According to transition-state theory on HSE06-D3(BJ)//r2SCAN+rVV10 with a CCSD(T) cluster correction, the etch step (*O)3Si(OCH3) + H2O(g) → (*O)2Si(OCH3)(OH) + *OH (H2O breaking the Si-O back bond) on α-cristobalite SiO2(101) with 4.9 single silanols per nm² (1.63 nm² cell) (remark: r2SCAN+rVV10 missed its lab check on barriers) has a log10 reaction rate (s⁻¹ per free site, from gas, 1 Torr, 25 °C) of -20.6, a log10 reaction rate (s⁻¹ per free site, from gas, 1 Torr, 250 °C) of -11.0, a log10 reaction rate (s⁻¹ per free site, from gas, 1 Torr, 600 °C) of -5.8, a common logarithm of the rate coefficient in s⁻¹ for crossing the barrier from the adsorbed state at 25 °C of -19.8, a common logarithm of the rate coefficient in s⁻¹ for crossing the barrier from the adsorbed state at 250 °C of -6.0 and a common logarithm of the rate coefficient in s⁻¹ for crossing the barrier from the adsorbed state at 600 °C of 1.3.